Calculated properties

| Crystal | Symmetry | Case | Method | Remark | Result |
|---|---|---|---|---|---|
| ZrPd2 | #139 | r2SCAN structure | DFT-HSE06 | the lattice has imaginary phonons at 295 K in one or more functionals | product ρλ of resistivity and mean free path (constant mean free path, along a) 10.8 ×10⁻¹⁶ Ω m²; product ρλ of resistivity and mean free path (constant mean free path, along c) 22.9 ×10⁻¹⁶ Ω m²; product ρλ of resistivity and mean free path (constant mean free path, from the conductivity's mean over directions) 13.1 ×10⁻¹⁶ Ω m² |
| NiPdAs | #189 | r2SCAN structure | r2SCAN+SOC | - | product ρλ of resistivity and mean free path (constant mean free path, along a) 13.5 ×10⁻¹⁶ Ω m²; product ρλ of resistivity and mean free path (constant mean free path, along c) 12.3 ×10⁻¹⁶ Ω m²; product ρλ of resistivity and mean free path (constant mean free path, from the conductivity's mean over directions) 13.0 ×10⁻¹⁶ Ω m² |
| C14 Laves phase Na2Ba | #194 | r2SCAN structure | DFT-PBEsol | a lower, magnetic state may exist | product ρλ of resistivity and mean free path (constant mean free path, along a) 37.5 ×10⁻¹⁶ Ω m²; product ρλ of resistivity and mean free path (constant mean free path, along c) 46.6 ×10⁻¹⁶ Ω m²; product ρλ of resistivity and mean free path (constant mean free path, from the conductivity's mean over directions) 40.1 ×10⁻¹⁶ Ω m² |
| La4B4Cl5 | #12 | r2SCAN structure, axes b < c < a | DFT-r2SCAN | - | product ρλ of resistivity and mean free path (constant mean free path, from the conductivity's mean over directions) 99.7 ×10⁻¹⁶ Ω m² |
| LaAuAl | #62 | r2SCAN structure, axes b < c < a | DFT-PBEsol | - | product ρλ of resistivity and mean free path (constant mean free path, along a) 17.0 ×10⁻¹⁶ Ω m²; product ρλ of resistivity and mean free path (constant mean free path, along b) 16.8 ×10⁻¹⁶ Ω m²; product ρλ of resistivity and mean free path (constant mean free path, along c) 20.5 ×10⁻¹⁶ Ω m²; product ρλ of resistivity and mean free path (constant mean free path, from the conductivity's mean over directions) 18.0 ×10⁻¹⁶ Ω m² |
| YNi2Si2 | I4/mmm | r2SCAN structure | DFT-PBEsol | - | product ρλ of resistivity and mean free path (constant mean free path, along a) 11.7 ×10⁻¹⁶ Ω m²; product ρλ of resistivity and mean free path (constant mean free path, along c) 8.26 ×10⁻¹⁶ Ω m²; product ρλ of resistivity and mean free path (constant mean free path, from the conductivity's mean over directions) 10.3 ×10⁻¹⁶ Ω m² |
| Ba2Mg17 | R-3m | r2SCAN structure | DFT-HSE06 | - | product ρλ of resistivity and mean free path (constant mean free path, along a) 23.3 ×10⁻¹⁶ Ω m²; product ρλ of resistivity and mean free path (constant mean free path, along c) 18.9 ×10⁻¹⁶ Ω m²; product ρλ of resistivity and mean free path (constant mean free path, from the conductivity's mean over directions) 21.6 ×10⁻¹⁶ Ω m² |
| Pd2Be | #139 | - | RPBE | not checked against measurements | product ρλ of resistivity and mean free path (constant mean free path, along a) 8.91 ×10⁻¹⁶ Ω m²; product ρλ of resistivity and mean free path (constant mean free path, along c) 10.3 ×10⁻¹⁶ Ω m²; product ρλ of resistivity and mean free path (constant mean free path, averaged over directions) 9.34 ×10⁻¹⁶ Ω m² |
| NaTl | #63 | r2SCAN structure, axes c < b < a | DFT-PBEsol | - | product ρλ of resistivity and mean free path (constant mean free path, along a) 29.9 ×10⁻¹⁶ Ω m²; product ρλ of resistivity and mean free path (constant mean free path, along b) 12.8 ×10⁻¹⁶ Ω m²; product ρλ of resistivity and mean free path (constant mean free path, along c) 13.9 ×10⁻¹⁶ Ω m²; product ρλ of resistivity and mean free path (constant mean free path, from the conductivity's mean over directions) 16.4 ×10⁻¹⁶ Ω m² |
| Ti4P3 | #220 | r2SCAN structure | DFT-r2SCAN | - | product ρλ of resistivity and mean free path (constant mean free path) 16.3 ×10⁻¹⁶ Ω m² |
| Zr5Sn3B | #193 | r2SCAN structure | DFT-PBEsol | - | product ρλ of resistivity and mean free path (constant mean free path, along a) 43.9 ×10⁻¹⁶ Ω m²; product ρλ of resistivity and mean free path (constant mean free path, along c) 11.9 ×10⁻¹⁶ Ω m²; product ρλ of resistivity and mean free path (constant mean free path, from the conductivity's mean over directions) 23.1 ×10⁻¹⁶ Ω m² |
| YHg | #221 | r2SCAN structure | r2SCAN+SOC | - | product ρλ of resistivity and mean free path (constant mean free path) 13.5 ×10⁻¹⁶ Ω m² |
| antiperovskite Sc3InC | - | r2SCAN structure | DFT-PBEsol | its Fermi surface is small, so slight doping could change this greatly | product ρλ of resistivity and mean free path (constant mean free path) 249 ×10⁻¹⁶ Ω m² |
| Ca3Au | #62 | r2SCAN structure, axes c < a < b | DFT-HSE06 | - | product ρλ of resistivity and mean free path (constant mean free path, along a) 23.8 ×10⁻¹⁶ Ω m²; product ρλ of resistivity and mean free path (constant mean free path, along b) 18.1 ×10⁻¹⁶ Ω m²; product ρλ of resistivity and mean free path (constant mean free path, along c) 20.1 ×10⁻¹⁶ Ω m²; product ρλ of resistivity and mean free path (constant mean free path, from the conductivity's mean over directions) 20.4 ×10⁻¹⁶ Ω m² |
| D019 Ni3Sn | - | - | RPBE | not checked against measurements | product ρλ of resistivity and mean free path (constant mean free path, along a) 20.7 ×10⁻¹⁶ Ω m²; product ρλ of resistivity and mean free path (constant mean free path, along c) 7.71 ×10⁻¹⁶ Ω m²; product ρλ of resistivity and mean free path (constant mean free path, averaged over directions) 13.3 ×10⁻¹⁶ Ω m² |
| LaAu | #62 | r2SCAN structure, axes b < c < a | DFT-HSE06 | - | product ρλ of resistivity and mean free path (constant mean free path, along a) 27.4 ×10⁻¹⁶ Ω m²; product ρλ of resistivity and mean free path (constant mean free path, along b) 31.4 ×10⁻¹⁶ Ω m²; product ρλ of resistivity and mean free path (constant mean free path, along c) 24.0 ×10⁻¹⁶ Ω m²; product ρλ of resistivity and mean free path (constant mean free path, from the conductivity's mean over directions) 27.3 ×10⁻¹⁶ Ω m² |
| TiRhSi | Pnma | r2SCAN structure, axes b < a < c | LAK | - | product ρλ of resistivity and mean free path (constant mean free path, along a) 21.0 ×10⁻¹⁶ Ω m²; product ρλ of resistivity and mean free path (constant mean free path, along b) 14.4 ×10⁻¹⁶ Ω m²; product ρλ of resistivity and mean free path (constant mean free path, along c) 12.9 ×10⁻¹⁶ Ω m²; product ρλ of resistivity and mean free path (constant mean free path, from the conductivity's mean over directions) 15.5 ×10⁻¹⁶ Ω m² |
| SrHg2Sn2 | #12 | r2SCAN structure, axes b < c < a | r2SCAN+SOC | - | product ρλ of resistivity and mean free path (constant mean free path, from the conductivity's mean over directions) 45.3 ×10⁻¹⁶ Ω m² |
| CaCu2Ge2 | #139 | - | RPBE | not checked against measurements | product ρλ of resistivity and mean free path (constant mean free path, along a) 15.5 ×10⁻¹⁶ Ω m²; product ρλ of resistivity and mean free path (constant mean free path, along c) 9.52 ×10⁻¹⁶ Ω m²; product ρλ of resistivity and mean free path (constant mean free path, averaged over directions) 12.8 ×10⁻¹⁶ Ω m² |
| ScPt2Si | #63 | r2SCAN structure, axes a < c < b | LAK | - | product ρλ of resistivity and mean free path (constant mean free path, along a) 13.1 ×10⁻¹⁶ Ω m²; product ρλ of resistivity and mean free path (constant mean free path, along b) 34.2 ×10⁻¹⁶ Ω m²; product ρλ of resistivity and mean free path (constant mean free path, along c) 34.3 ×10⁻¹⁶ Ω m²; product ρλ of resistivity and mean free path (constant mean free path, from the conductivity's mean over directions) 22.3 ×10⁻¹⁶ Ω m² |
| β-V2H | #12 | r2SCAN structure, axes b < a < c | DFT-HSE06 | the lattice has imaginary phonons at 295 K in one or more functionals | product ρλ of resistivity and mean free path (constant mean free path, from the conductivity's mean over directions) 7.11 ×10⁻¹⁶ Ω m² |
| NiAs-type CuSn | - | - | r2SCAN (VASP) | not checked against measurements | product ρλ of resistivity and mean free path (constant mean free path, along a) 8.88 ×10⁻¹⁶ Ω m²; product ρλ of resistivity and mean free path (constant mean free path, along c) 10.5 ×10⁻¹⁶ Ω m²; product ρλ of resistivity and mean free path (constant mean free path, averaged over directions) 9.35 ×10⁻¹⁶ Ω m² |
| SrPb3 | Pm-3m | r2SCAN structure | DFT-r2SCAN | the lattice has imaginary phonons at 295 K in one or more functionals | product ρλ of resistivity and mean free path (constant mean free path) 25.4 ×10⁻¹⁶ Ω m² |
| B1 YBi | - | r2SCAN structure | DFT-HSE06 | without dispersion, so weakly bound layers or chains may lie too far apart | product ρλ of resistivity and mean free path (constant mean free path) 86.9 ×10⁻¹⁶ Ω m² |
| ThCr2Si2-type SrCo2Si2 | - | r2SCAN structure | DFT-HSE06 | - | product ρλ of resistivity and mean free path (constant mean free path, along a) 24.6 ×10⁻¹⁶ Ω m²; product ρλ of resistivity and mean free path (constant mean free path, along c) 18.0 ×10⁻¹⁶ Ω m²; product ρλ of resistivity and mean free path (constant mean free path, from the conductivity's mean over directions) 21.9 ×10⁻¹⁶ Ω m² |
| Y3Os | #62 | r2SCAN structure, axes c < a < b | DFT-HSE06 | - | product ρλ of resistivity and mean free path (constant mean free path, along a) 36.2 ×10⁻¹⁶ Ω m²; product ρλ of resistivity and mean free path (constant mean free path, along b) 32.7 ×10⁻¹⁶ Ω m²; product ρλ of resistivity and mean free path (constant mean free path, along c) 30.5 ×10⁻¹⁶ Ω m²; product ρλ of resistivity and mean free path (constant mean free path, from the conductivity's mean over directions) 33.0 ×10⁻¹⁶ Ω m² |
| ScPdSn | #190 | r2SCAN structure | LAK | - | product ρλ of resistivity and mean free path (constant mean free path, along a) 76.5 ×10⁻¹⁶ Ω m²; product ρλ of resistivity and mean free path (constant mean free path, along c) 22.3 ×10⁻¹⁶ Ω m²; product ρλ of resistivity and mean free path (constant mean free path, from the conductivity's mean over directions) 42.3 ×10⁻¹⁶ Ω m² |
| Pd5ZnSe | #123 | r2SCAN structure | DFT-HSE06 | - | product ρλ of resistivity and mean free path (constant mean free path, along a) 37.2 ×10⁻¹⁶ Ω m²; product ρλ of resistivity and mean free path (constant mean free path, along c) 23.5 ×10⁻¹⁶ Ω m²; product ρλ of resistivity and mean free path (constant mean free path, from the conductivity's mean over directions) 31.2 ×10⁻¹⁶ Ω m² |
| CaAuCd | #62 | r2SCAN structure, axes b < a < c | DFT-r2SCAN | - | product ρλ of resistivity and mean free path (constant mean free path, along a) 19.2 ×10⁻¹⁶ Ω m²; product ρλ of resistivity and mean free path (constant mean free path, along b) 14.2 ×10⁻¹⁶ Ω m²; product ρλ of resistivity and mean free path (constant mean free path, along c) 18.1 ×10⁻¹⁶ Ω m²; product ρλ of resistivity and mean free path (constant mean free path, from the conductivity's mean over directions) 16.9 ×10⁻¹⁶ Ω m² |
| Ni2B | #140 | - | DFT-HSE06 | not checked against measurements; this method has a lower state, which isn't used | product ρλ of resistivity and mean free path (constant mean free path, along a) 8.94 ×10⁻¹⁶ Ω m²; product ρλ of resistivity and mean free path (constant mean free path, along c) 6.10 ×10⁻¹⁶ Ω m²; product ρλ of resistivity and mean free path (constant mean free path, averaged over directions) 7.74 ×10⁻¹⁶ Ω m² |
| InMo6S8 | R-3 | r2SCAN structure | DFT-r2SCAN | - | product ρλ of resistivity and mean free path (constant mean free path, along a) 49.9 ×10⁻¹⁶ Ω m²; product ρλ of resistivity and mean free path (constant mean free path, along c) 27.7 ×10⁻¹⁶ Ω m²; product ρλ of resistivity and mean free path (constant mean free path, from the conductivity's mean over directions) 39.4 ×10⁻¹⁶ Ω m² |
| Rh3Pb2Se2 | #166 | r2SCAN structure | DFT-HSE06 | - | product ρλ of resistivity and mean free path (constant mean free path, along a) 28.8 ×10⁻¹⁶ Ω m²; product ρλ of resistivity and mean free path (constant mean free path, along c) 34.2 ×10⁻¹⁶ Ω m²; product ρλ of resistivity and mean free path (constant mean free path, from the conductivity's mean over directions) 30.4 ×10⁻¹⁶ Ω m² |